Relaxed structures from a DFT study of these cases:
- C on Ga's site with added H near the interface of Al2O3 on GaN(0001)
- C on Ga's site near the interface of Al2O3 on GaN(0001)

They can include metastable forms and reference structures, such as a clean host or a free molecule. Learned potentials proposed many of the starting structures, and made any amorphous part.

A periodic cell (Al52CGa74H5N75O79, charge +3, net moment 1 μB), relaxed in r2SCAN:
286
Lattice="11.4785 0 0 -0.4415 11.47 0 -0.3313 -0.3754 23.6772" pbc="T T T"
N 0.786 10.101 0.049
N 8.723 2.476 0.113
N 2.515 4.015 0.086
N 10.942 4.806 0.129
N 7.855 5.51 0.058
N 6.517 0.182 0.244
N 0.323 1.706 0.197
N 4.739 6.272 0.183
N 6.953 8.565 0.167
N 3.893 9.372 0.197
N 1.676 7.075 0.266
N 10.037 7.848 0.3
N 9.139 10.905 0.289
Ga 5.133 1.495 0.681
Ga 2.148 2.204 0.701
Ga 7.335 3.756 0.676
Ga 2.532 10.637 0.744
Ga 8.278 0.75 0.839
Ga 10.457 3.031 0.759
Ga 4.295 4.48 0.756
Ga 1.213 5.259 0.803
Ga 9.566 6.028 0.809
Ga 6.543 6.763 0.78
Ga 3.471 7.586 0.828
Ga 0.331 8.374 0.835
Ga 5.651 9.837 0.833
Ga 10.952 11.354 0.788
Ga 8.674 9.098 0.885
N 5.152 1.45 2.687
N 2.103 2.212 2.685
N 10.479 3.003 2.717
N 7.376 3.749 2.687
N 4.292 4.501 2.724
N 6.519 6.801 2.745
N 2.523 10.63 2.725
N 10.93 11.4 2.741
N 8.257 0.715 2.771
N 1.219 5.285 2.757
N 9.604 6.047 2.772
N 3.424 7.575 2.779
N 0.346 8.349 2.783
N 8.713 9.101 2.819
N 5.626 9.864 2.78
Ga 0.333 1.729 3.338
Ga 5.627 3.22 3.343
Ga 6.486 0.198 3.372
Ga 3.406 0.932 3.368
Ga 8.711 2.501 3.368
Ga 2.535 3.986 3.366
Ga 10.93 4.771 3.389
Ga 7.837 5.513 3.371
Ga 4.757 6.279 3.364
Ga 1.66 7.063 3.412
Ga 10.061 7.828 3.414
Ga 6.947 8.58 3.412
Ga 3.85 9.369 3.393
Ga 0.772 10.136 3.388
Ga 9.147 10.905 3.376
N 6.48 0.192 5.322
N 0.315 1.747 5.293
N 8.716 2.491 5.326
N 5.621 3.216 5.309
N 2.522 3.994 5.331
N 10.929 4.785 5.345
N 7.852 5.536 5.328
N 4.756 6.29 5.32
N 0.725 10.158 5.348
N 9.127 10.908 5.321
N 3.374 0.901 5.365
N 1.647 7.079 5.386
N 10.091 7.854 5.397
N 6.952 8.602 5.359
N 3.827 9.368 5.371
Ga 11.315 -0.014 5.906
Ga 4.302 4.501 5.931
Ga 8.241 0.71 5.957
Ga 5.144 1.441 5.965
Ga 2.068 2.213 5.972
Ga 10.475 3.008 5.971
Ga 7.384 3.756 5.959
Ga 1.209 5.279 5.99
Ga 9.612 6.063 5.983
Ga 6.525 6.807 5.958
Ga 3.437 7.557 5.964
Ga 0.373 8.4 6.019
Ga 8.73 9.123 5.971
Ga 5.614 9.883 5.962
Ga 2.462 10.59 6.009
N 11.212 0.09 7.845
N 8.22 0.704 7.913
N 5.082 1.397 7.915
N 2.059 2.183 7.938
N 10.477 3.023 7.934
N 7.388 3.76 7.91
N 4.306 4.493 7.873
N 9.651 6.113 7.936
N 6.556 6.823 7.9
N 3.463 7.532 7.91
N 8.778 9.123 7.925
N 5.611 9.887 7.913
N 1.211 5.279 7.965
N 0.561 8.583 8.109
N 2.252 10.387 8.105
H -0.028 10.889 8.169
Ga 8.708 2.477 8.545
Ga 5.608 3.207 8.516
Ga 2.573 3.969 8.548
Ga 4.807 6.26 8.505
Ga 6.984 8.616 8.529
Ga 6.465 0.209 8.584
Ga 3.331 0.899 8.632
Ga 0.294 1.761 8.617
Ga 10.894 4.793 8.602
Ga 7.864 5.552 8.569
Ga 1.766 6.999 8.63
Ga 10.089 7.879 8.638
Ga 3.923 9.269 8.587
Ga 9.099 10.921 8.567
C 1.243 9.636 8.803
N 1.022 9.831 10.138
N 5.631 3.234 10.435
N 4.802 6.3 10.418
N 6.479 0.249 10.527
N 3.394 0.909 10.546
N 8.742 2.45 10.478
N 2.611 3.951 10.497
N 7.833 5.533 10.523
N 7.009 8.664 10.452
N 3.911 9.336 10.492
N 9.216 10.877 10.499
N 0.341 1.637 10.597
N 10.886 4.751 10.566
N 1.739 6.987 10.579
N 10.089 7.765 10.554
Ga 1.241 5.178 11.034
Ga 7.391 3.721 11.052
Ga 4.388 4.542 11.088
Ga 6.525 6.86 11.089
Ga 3.528 7.557 11.129
Ga 8.776 9.108 11.119
Ga 5.67 9.916 11.11
Ga 8.263 0.687 11.193
Ga 5.14 1.521 11.2
Ga 2.125 2.203 11.205
Ga 10.46 2.949 11.163
Ga 0.356 8.167 11.235
Ga 2.607 10.588 11.155
Ga -0.161 -0.103 11.284
Ga 9.542 6.016 11.306
H 8.369 0.56 12.715
O 1.138 4.989 12.849
O 6.583 7.393 12.836
O 7.314 3.33 12.859
O 4.808 4.789 12.91
O 3.892 7.506 12.913
O 9.083 8.933 12.923
O 5.326 10.014 12.9
O -0.144 10.594 12.887
O 4.712 1.973 12.959
O 1.827 2.407 13.014
O 2.552 10.767 13.012
O 10.403 2.991 13.077
O 9.041 6.118 13.138
O 0.25 7.804 13.122
Al 8.133 7.652 13.684
Al 5.615 3.315 13.759
Al 0.532 3.554 13.809
Al 5.298 8.402 13.836
Al 8.726 2.902 13.896
Al 4.059 6.059 13.937
Al 0.873 6.345 13.949
Al 4.128 10.917 13.973
Al 10.575 9.123 14.078
Al 1.152 11.092 14.247
Al 2.922 2.35 14.441
O 8.675 1.322 14.732
O -0.256 5.201 14.832
O 2.457 6.178 14.764
Al 9.368 5.729 14.927
O 6.975 8.628 14.851
O 5.573 0.483 14.995
O 4.141 3.597 14.974
O 4.246 9.435 14.985
O 0.427 0.74 15.081
O 3.11 0.656 15.108
O 5.099 6.869 15.076
O 9.683 7.621 15.088
O 6.683 2.977 15.213
O 8.99 4.018 15.181
O 0.695 9.581 15.17
O 9.46 10.242 15.16
O 1.431 3.08 15.327
Al 10.161 0.496 15.356
Al 7.059 1.172 15.59
O 7.549 5.956 15.635
Al 7.986 9.646 15.927
Al 6.519 7.328 16.141
Al 7.472 4.229 16.282
Al 4.554 0.834 16.5
Al 2.445 6.506 16.506
Al 0.669 1.977 16.605
Al -0.13 5.098 16.645
O 7.299 11.103 16.556
Al 4.337 3.963 16.707
Al 4.087 9.171 16.678
O 10.378 1.466 16.802
O 0.747 6.572 16.843
O 2.61 8.227 16.833
O 9.746 5.827 16.945
Al 0.973 9.057 16.856
Al 9.63 7.611 17.035
O 7.986 8.278 17.07
O 6.181 1.443 17.202
O 3.828 2.351 17.239
O 5.92 4.532 17.34
O 3.215 5.204 17.411
O 5.344 8.067 17.361
O 10.757 8.928 17.413
O 0.053 3.579 17.491
O 3.997 10.767 17.47
O 8.518 3.823 17.764
Al 9.582 2.46 18.002
Al 7.173 0.367 18.079
O 1.555 1.382 18.079
O 1.548 9.842 18.448
O 8.524 1.193 18.742
Al 9.06 5.359 18.691
Al 3.272 2.304 18.918
O 9.697 7.219 18.985
Al 5.071 7.685 19.071
Al 10.282 9.337 19.096
Al 1.545 -0.029 19.182
Al 5.883 4.641 19.163
O 5.922 10.808 19.258
O -0.621 11.046 19.29
Al 0.315 3.49 19.381
O 2.138 3.668 19.363
O 10.706 4.968 19.448
Al 2.925 5.321 19.373
O 4.644 6.015 19.418
O 1.663 6.646 19.444
O 3.747 8.825 19.438
O 8.693 10.131 19.384
Al 4.109 10.665 19.371
O 10.585 2.21 19.481
O 3.396 0.608 19.608
O 4.798 3.276 19.646
Al 1.938 8.453 19.642
Al 9.878 0.523 19.687
O 7.523 5.209 19.695
Al -0.204 6.68 19.819
Al 7.118 9.692 19.875
O 6.495 8.101 19.953
O 0.101 8.518 20.076
O 1.579 -0.28 21.134
O 0.527 3.634 21.319
O 3.036 5.146 21.308
O 3.981 10.631 21.341
O 9.325 0.652 21.419
O 6.711 2.084 21.358
Al 5.218 2.949 21.512
O 5.796 4.771 21.55
O 2.028 8.647 21.475
O 3.409 2.294 21.575
O 8.95 3.868 21.585
Al 7.59 5.139 21.622
O 10.775 6.332 21.562
Al 3.161 0.465 21.661
O 8.011 6.923 21.74
O 7.235 9.766 21.651
O 4.824 7.646 21.762
O 10.027 9.275 21.766
Al 0.468 9.597 21.756
Al 8.334 2.145 21.889
Al 2.228 3.647 21.854
Al 10.598 4.533 21.907
Al 6.622 8.077 21.886
Al 4.471 5.901 21.982
Al 3.654 9.008 22.003
Al 9.62 7.539 22.141
Al 8.76 10.491 22.135
H 6.207 -0.222 22.898
H -0.025 1.313 22.851
H 1.346 6.73 22.922
N 3.078 0.518 23.661
N 5.249 2.871 23.672

A periodic cell (Al52CGa74H5N75O79, charge +1, net moment 1 μB), relaxed in r2SCAN:
286
Lattice="11.4785 0 0 -0.4415 11.47 0 -0.3313 -0.3754 23.6772" pbc="T T T"
N 7.855 5.5 0.043
N 0.788 10.09 0.027
N 8.734 2.462 0.112
N 2.522 4.011 0.069
N 10.947 4.79 0.12
N 6.533 0.176 0.229
N 0.332 1.697 0.176
N 4.745 6.267 0.175
N 1.683 7.061 0.241
N 6.957 8.556 0.151
N 3.903 9.366 0.181
N 10.034 7.834 0.289
N 9.144 10.892 0.278
Ga 5.156 1.488 0.665
Ga 2.155 2.202 0.684
Ga 7.348 3.742 0.673
Ga 4.306 4.47 0.747
Ga 2.546 10.633 0.717
Ga 8.293 0.737 0.844
Ga 10.469 3.015 0.76
Ga 1.219 5.244 0.789
Ga 9.57 6.005 0.798
Ga 6.552 6.753 0.771
Ga 3.477 7.576 0.809
Ga 0.336 8.352 0.805
Ga 5.665 9.832 0.818
Ga 10.957 11.347 0.766
Ga 8.677 9.087 0.878
N 5.185 1.446 2.663
N 2.111 2.209 2.664
N 10.499 2.977 2.717
N 7.394 3.732 2.68
N 4.304 4.492 2.716
N 1.224 5.266 2.739
N 6.529 6.79 2.736
N 0.349 8.324 2.742
N 2.548 10.631 2.682
N 10.945 11.387 2.71
N 8.284 0.696 2.775
N 9.61 6.016 2.754
N 3.434 7.566 2.751
N 8.719 9.093 2.806
N 5.647 9.86 2.76
Ga 3.431 0.943 3.32
Ga 0.353 1.703 3.334
Ga 5.639 3.218 3.33
Ga 4.761 6.275 3.349
Ga 3.867 9.361 3.349
Ga 0.793 10.116 3.315
Ga 6.507 0.189 3.362
Ga 8.726 2.488 3.364
Ga 2.545 3.982 3.352
Ga 10.94 4.751 3.381
Ga 7.839 5.501 3.359
Ga 1.67 7.047 3.373
Ga 10.056 7.804 3.37
Ga 6.951 8.572 3.399
Ga 9.177 10.888 3.374
N 0.783 10.109 5.239
N 6.523 0.181 5.321
N 3.419 0.936 5.296
N 0.352 1.688 5.305
N 8.745 2.466 5.327
N 5.642 3.22 5.301
N 2.534 3.991 5.321
N 10.943 4.743 5.345
N 7.854 5.518 5.319
N 4.756 6.293 5.309
N 1.657 7.054 5.335
N 10.067 7.812 5.335
N 6.959 8.592 5.35
N 3.856 9.361 5.314
N 9.193 10.877 5.334
Ga 5.182 1.439 5.941
Ga 7.411 3.734 5.948
Ga 4.314 4.5 5.918
Ga 6.53 6.794 5.944
Ga 3.43 7.567 5.936
Ga 0.351 8.362 5.91
Ga 2.51 10.623 5.892
Ga -0.506 11.366 5.905
Ga 8.3 0.676 5.953
Ga 2.104 2.208 5.959
Ga 10.514 2.952 5.973
Ga 1.22 5.274 5.982
Ga 9.62 6.027 5.961
Ga 8.74 9.09 5.955
Ga 5.621 9.872 5.951
N 8.357 0.628 7.913
N 5.134 1.397 7.896
N 2.096 2.215 7.928
N 10.559 2.887 7.943
N 7.428 3.726 7.902
N 4.312 4.509 7.865
N 9.659 6.062 7.919
N 6.543 6.812 7.89
N 3.42 7.577 7.89
N 0.434 8.681 7.905
N 8.751 9.085 7.911
N 5.555 9.884 7.904
N 2.195 10.532 7.884
N -0.264 11.135 7.902
N 1.206 5.34 7.96
C 0.789 10.116 8.13
Ga 6.525 0.185 8.545
Ga 8.756 2.43 8.539
Ga 5.624 3.215 8.492
Ga 2.564 4.011 8.539
Ga 4.77 6.299 8.485
Ga 6.947 8.619 8.508
Ga 3.764 9.362 8.537
Ga 3.35 0.897 8.586
Ga 0.405 1.59 8.638
Ga 10.919 4.734 8.577
Ga 7.863 5.538 8.551
Ga 1.671 7.159 8.582
Ga 10.097 7.863 8.589
Ga 9.277 10.822 8.574
H 0.815 9.966 9.838
N 5.632 3.25 10.412
N 4.781 6.325 10.406
N 6.994 8.67 10.436
N 6.5 0.245 10.485
N 3.39 0.903 10.533
N 8.747 2.442 10.472
N 2.598 3.976 10.498
N 10.88 4.732 10.545
N 7.819 5.531 10.51
N 10.091 7.757 10.534
N 3.832 9.389 10.469
N 9.259 10.879 10.511
N 0.353 1.606 10.626
N 1.685 7.046 10.555
N 0.809 9.991 10.878
Ga 7.396 3.711 11.038
Ga 1.225 5.219 11
Ga 5.633 9.922 11.044
Ga 5.156 1.516 11.146
Ga 10.48 2.918 11.137
Ga 4.382 4.555 11.061
Ga 6.517 6.868 11.068
Ga 3.49 7.59 11.086
Ga 8.781 9.109 11.097
Ga 8.293 0.658 11.162
Ga 2.129 2.213 11.213
Ga 9.537 6.011 11.269
Ga 2.574 10.619 11.298
Ga -0.088 -0.181 11.401
Ga 0.327 8.186 11.357
H 8.348 0.561 12.693
O 1.091 5.048 12.831
O 6.604 7.396 12.825
O 4.807 1.922 12.915
O 7.319 3.359 12.857
O 4.779 4.772 12.901
O 3.893 7.513 12.88
O 9.096 8.977 12.921
O 5.334 9.998 12.857
O 1.833 2.462 13.042
O 10.393 3 13.07
O 9.051 6.143 13.126
O 0.224 7.848 13.223
O -0.281 10.767 13.191
O 2.573 10.852 13.154
Al 5.601 3.296 13.733
Al 8.16 7.686 13.669
Al 0.497 3.606 13.791
Al 5.313 8.385 13.805
Al 8.721 2.906 13.886
Al 4.046 6.065 13.905
Al 4.198 10.898 13.947
Al 0.848 6.372 13.975
Al 10.568 9.224 14.128
Al 1.139 11.158 14.382
Al 2.819 2.415 14.546
O 8.648 1.328 14.739
O -0.288 5.225 14.832
O 2.454 6.185 14.751
O 6.973 8.632 14.848
Al 9.344 5.741 14.916
O 5.524 0.494 15.017
O 4.119 3.591 14.987
O 5.096 6.86 15.049
O 4.286 9.427 14.975
O 9.635 7.637 15.105
O 0.424 0.793 15.249
O 6.654 2.986 15.211
O 8.969 4.026 15.175
O 3.025 0.772 15.255
O 0.707 9.619 15.258
O 9.433 10.262 15.254
Al 10.145 0.524 15.39
O 1.347 3.163 15.351
Al 7.02 1.187 15.594
O 7.537 5.956 15.652
Al 7.945 9.655 15.956
Al 6.503 7.327 16.127
Al 7.451 4.235 16.279
Al 4.487 0.864 16.509
Al 2.45 6.518 16.491
Al -0.134 5.114 16.641
O 7.23 11.107 16.565
Al 0.617 2.018 16.664
Al 4.328 3.973 16.72
Al 4.087 9.182 16.666
O 10.298 1.521 16.835
O 0.747 6.597 16.806
O 2.618 8.232 16.844
Al 0.967 9.039 16.9
O 9.743 5.84 16.965
Al 9.601 7.621 17.031
O 7.953 8.281 17.089
O 6.139 1.469 17.208
O 3.797 2.387 17.29
O 5.33 8.062 17.348
O 5.907 4.539 17.353
O 3.203 5.22 17.407
O 10.748 8.907 17.446
O 0.062 3.619 17.52
O 3.979 10.772 17.464
O 8.485 3.845 17.769
Al 9.495 2.464 18.05
Al 7.114 0.377 18.084
O 1.492 1.424 18.15
O 1.543 9.847 18.472
Al 9.05 5.375 18.705
O 8.464 1.186 18.774
Al 3.288 2.33 18.983
O 9.677 7.226 19.014
Al 5.065 7.682 19.062
Al 10.259 9.32 19.123
Al 1.524 -0.02 19.202
Al 5.881 4.644 19.185
O 5.892 10.799 19.258
O -0.642 11.036 19.305
Al 0.303 3.479 19.384
O 2.136 3.691 19.381
Al 2.914 5.336 19.376
O 4.636 6.015 19.41
O 1.647 6.65 19.433
O 3.739 8.816 19.428
O 8.67 10.133 19.363
Al 4.08 10.657 19.366
O 10.535 2.22 19.492
O 10.689 4.968 19.467
O 3.386 0.606 19.601
Al 9.85 0.512 19.684
O 4.809 3.275 19.669
O 7.519 5.213 19.706
Al 1.933 8.452 19.652
Al -0.216 6.677 19.832
O 6.491 8.097 19.937
Al 7.101 9.692 19.867
O 0.1 8.512 20.087
O 1.572 -0.281 21.134
O 6.722 2.083 21.348
O 0.521 3.62 21.313
O 3.028 5.162 21.306
O 3.969 10.625 21.326
O 9.317 0.638 21.417
O 3.399 2.294 21.545
Al 5.233 2.944 21.548
O 5.792 4.775 21.541
O 2.031 8.645 21.471
O 8.947 3.861 21.583
Al 7.588 5.133 21.648
O 10.777 6.327 21.57
O 7.224 9.763 21.638
Al 3.157 0.463 21.667
O 8.008 6.921 21.727
O 4.823 7.642 21.743
O 10.01 9.267 21.741
Al 2.226 3.653 21.848
Al 0.466 9.592 21.757
Al 8.337 2.138 21.9
Al 10.595 4.523 21.91
Al 6.621 8.071 21.885
Al 4.469 5.9 21.989
Al 3.658 9.003 22.002
Al 9.613 7.531 22.141
Al 8.749 10.482 22.136
H -0.02 1.313 22.832
H 6.238 -0.228 22.885
H 1.357 6.707 22.897
N 3.089 0.519 23.642
N 5.255 2.869 23.653

A periodic cell (Al52CGa74H5N75O79, charge +2), relaxed in r2SCAN:
286
Lattice="11.4785 0 0 -0.4415 11.47 0 -0.3313 -0.3754 23.6772" pbc="T T T"
N 7.852 5.5 0.047
N 0.788 10.09 0.035
N 8.732 2.463 0.115
N 2.521 4.011 0.067
N 10.944 4.791 0.12
N 6.531 0.176 0.231
N 0.33 1.698 0.179
N 4.743 6.267 0.177
N 1.681 7.061 0.243
N 6.955 8.556 0.155
N 3.901 9.365 0.182
N 10.031 7.834 0.295
N 9.141 10.893 0.281
Ga 5.155 1.489 0.659
Ga 2.155 2.204 0.676
Ga 7.346 3.742 0.668
Ga 4.305 4.469 0.741
Ga 2.546 10.633 0.71
Ga 8.29 0.739 0.84
Ga 10.467 3.017 0.755
Ga 1.218 5.242 0.782
Ga 9.566 6.003 0.794
Ga 6.55 6.752 0.767
Ga 3.477 7.575 0.804
Ga 0.333 8.35 0.8
Ga 5.664 9.832 0.812
Ga 10.954 11.348 0.76
Ga 8.674 9.088 0.874
N 5.184 1.446 2.666
N 2.11 2.21 2.666
N 10.498 2.978 2.718
N 7.393 3.732 2.682
N 4.303 4.491 2.716
N 1.223 5.266 2.739
N 6.528 6.789 2.737
N 0.347 8.322 2.746
N 2.549 10.632 2.687
N 10.942 11.389 2.715
N 8.282 0.696 2.777
N 9.609 6.015 2.757
N 3.433 7.566 2.754
N 8.717 9.093 2.81
N 5.645 9.86 2.762
Ga 3.432 0.948 3.309
Ga 0.352 1.709 3.323
Ga 5.639 3.219 3.324
Ga 2.546 3.985 3.346
Ga 4.762 6.272 3.342
Ga 3.869 9.359 3.338
Ga 0.792 10.117 3.288
Ga 6.505 0.189 3.357
Ga 8.724 2.489 3.359
Ga 10.939 4.751 3.376
Ga 7.837 5.499 3.354
Ga 1.671 7.043 3.362
Ga 10.05 7.802 3.358
Ga 6.947 8.569 3.393
Ga 9.17 10.888 3.362
N 0.783 10.111 5.23
N 6.523 0.18 5.321
N 3.417 0.937 5.304
N 0.353 1.689 5.312
N 8.745 2.465 5.327
N 5.641 3.219 5.3
N 2.533 3.995 5.319
N 10.944 4.743 5.345
N 7.854 5.518 5.319
N 4.756 6.292 5.306
N 1.657 7.056 5.341
N 10.066 7.812 5.342
N 6.956 8.591 5.347
N 3.854 9.36 5.321
N 9.191 10.875 5.341
Ga 2.519 10.627 5.838
Ga -0.514 11.372 5.848
Ga 5.188 1.442 5.939
Ga 7.41 3.734 5.945
Ga 4.316 4.5 5.915
Ga 6.529 6.791 5.94
Ga 3.436 7.56 5.931
Ga 0.348 8.355 5.856
Ga 5.626 9.874 5.948
Ga 8.296 0.681 5.951
Ga 2.105 2.218 5.956
Ga 10.509 2.956 5.972
Ga 1.217 5.27 5.98
Ga 9.617 6.02 5.959
Ga 8.731 9.086 5.951
N 8.357 0.626 7.911
N 5.134 1.396 7.894
N 2.098 2.225 7.923
N 10.56 2.887 7.943
N 7.43 3.723 7.9
N 4.314 4.508 7.862
N 9.658 6.061 7.918
N 6.545 6.809 7.888
N 3.426 7.569 7.884
N 0.449 8.743 7.936
N 8.741 9.08 7.905
N 5.551 9.885 7.901
N 2.141 10.517 7.914
N -0.226 11.098 7.931
N 1.204 5.344 7.959
C 0.788 10.121 7.986
Ga 8.756 2.429 8.544
Ga 5.628 3.217 8.493
Ga 2.57 4.022 8.544
Ga 4.779 6.289 8.488
Ga 6.937 8.612 8.512
Ga 3.783 9.338 8.54
Ga 6.523 0.184 8.55
Ga 3.358 0.936 8.594
Ga 0.416 1.623 8.648
Ga 10.919 4.737 8.585
Ga 7.859 5.532 8.555
Ga 1.696 7.14 8.59
Ga 10.057 7.852 8.6
Ga 9.246 10.808 8.579
H 0.832 9.881 9.868
N 5.632 3.249 10.41
N 4.781 6.325 10.405
N 6.993 8.671 10.436
N 6.503 0.245 10.485
N 3.391 0.9 10.528
N 8.749 2.44 10.472
N 2.6 3.976 10.497
N 10.88 4.731 10.547
N 7.819 5.53 10.511
N 10.093 7.756 10.533
N 3.832 9.39 10.461
N 9.262 10.877 10.504
N 0.355 1.603 10.62
N 1.684 7.048 10.55
N 0.812 9.979 10.873
Ga 7.396 3.71 11.042
Ga 1.225 5.216 11.009
Ga 10.479 2.918 11.147
Ga 4.385 4.554 11.068
Ga 6.517 6.867 11.078
Ga 3.493 7.589 11.092
Ga 8.778 9.109 11.106
Ga 5.636 9.924 11.052
Ga 8.294 0.66 11.166
Ga 5.161 1.516 11.151
Ga 2.132 2.213 11.219
Ga 9.535 6.005 11.28
Ga 2.58 10.617 11.301
Ga 0.323 8.174 11.376
Ga -0.529 11.286 11.399
H 8.364 0.542 12.694
O 1.092 5.049 12.834
O 6.606 7.404 12.828
O 4.797 1.923 12.912
O 7.317 3.347 12.854
O 4.788 4.774 12.9
O 3.896 7.516 12.879
O 9.1 8.974 12.92
O 5.323 10.006 12.857
O 1.83 2.459 13.038
O 10.393 3 13.07
O 9.053 6.141 13.127
O 2.568 10.846 13.145
O 0.226 7.839 13.226
O -0.272 10.759 13.179
Al 5.601 3.291 13.739
Al 8.161 7.686 13.68
Al 0.496 3.607 13.8
Al 5.314 8.396 13.814
Al 8.718 2.905 13.892
Al 4.056 6.068 13.906
Al 0.855 6.369 13.99
Al 4.187 10.91 13.957
Al 10.568 9.221 14.14
Al 1.139 11.149 14.388
Al 2.823 2.405 14.541
O 8.652 1.326 14.737
O 2.466 6.179 14.748
O -0.282 5.217 14.836
O 6.973 8.64 14.848
Al 9.349 5.741 14.924
O 5.533 0.502 15.015
O 4.123 3.584 14.982
O 5.1 6.868 15.048
O 4.285 9.437 14.978
O 9.633 7.64 15.103
O 3.039 0.755 15.237
O 6.662 2.987 15.208
O 8.968 4.03 15.175
O 0.429 0.785 15.256
O 1.356 3.153 15.346
O 0.702 9.605 15.253
O 9.434 10.267 15.252
Al 10.148 0.528 15.399
Al 7.028 1.188 15.599
O 7.54 5.963 15.651
Al 7.946 9.661 15.959
Al 6.505 7.333 16.132
Al 7.449 4.24 16.278
Al 4.497 0.865 16.511
Al 2.464 6.525 16.487
Al -0.122 5.134 16.647
O 7.236 11.113 16.57
Al 0.622 2.028 16.668
Al 4.323 3.972 16.718
Al 4.092 9.19 16.67
O 10.301 1.547 16.83
O 0.75 6.636 16.768
O 2.632 8.234 16.843
Al 0.963 9.006 16.894
O 9.751 5.843 16.964
Al 9.594 7.623 17.039
O 7.95 8.286 17.09
O 6.143 1.474 17.21
O 3.794 2.384 17.283
O 5.903 4.542 17.346
O 3.194 5.217 17.405
O 5.332 8.066 17.351
O 10.74 8.909 17.444
O 0.094 3.641 17.522
O 3.985 10.778 17.468
O 8.483 3.851 17.768
Al 7.112 0.38 18.09
Al 9.483 2.465 18.054
O 1.5 1.428 18.152
O 1.537 9.837 18.466
Al 9.047 5.376 18.708
O 8.464 1.185 18.778
Al 3.279 2.326 18.975
O 9.672 7.222 19.013
Al 5.064 7.683 19.064
Al 10.263 9.331 19.118
Al 1.527 -0.025 19.195
Al 5.877 4.643 19.178
O 5.893 10.799 19.263
O -0.64 11.045 19.298
Al 0.304 3.483 19.384
O 2.138 3.69 19.395
Al 2.91 5.338 19.376
O 4.632 6.015 19.408
O 1.637 6.651 19.422
O 3.738 8.817 19.436
O 8.674 10.135 19.376
Al 4.083 10.657 19.371
O 10.534 2.226 19.486
O 10.684 4.969 19.474
O 3.385 0.604 19.604
Al 9.854 0.517 19.689
O 4.807 3.272 19.664
O 7.513 5.212 19.706
Al 1.929 8.452 19.651
Al -0.223 6.68 19.837
O 6.49 8.098 19.941
Al 7.102 9.692 19.87
O 0.093 8.515 20.089
O 1.571 -0.285 21.134
O 0.516 3.618 21.316
O 3.022 5.169 21.308
O 3.969 10.625 21.332
O 9.321 0.642 21.422
O 6.719 2.078 21.352
Al 5.23 2.942 21.538
O 5.788 4.772 21.545
O 2.026 8.64 21.473
O 3.401 2.293 21.55
O 8.943 3.862 21.585
Al 7.583 5.133 21.642
O 10.775 6.329 21.575
O 7.223 9.763 21.643
Al 3.156 0.463 21.661
O 8.006 6.919 21.732
O 4.823 7.641 21.748
Al 2.225 3.653 21.837
O 10.012 9.268 21.754
Al 0.463 9.59 21.756
Al 8.335 2.138 21.898
Al 10.591 4.524 21.904
Al 6.619 8.07 21.883
Al 4.467 5.899 21.988
Al 3.655 9.001 21.997
Al 9.61 7.532 22.143
Al 8.748 10.483 22.135
H -0.022 1.314 22.834
H 6.236 -0.229 22.887
H 1.356 6.708 22.9
N 3.087 0.519 23.645
N 5.254 2.868 23.657
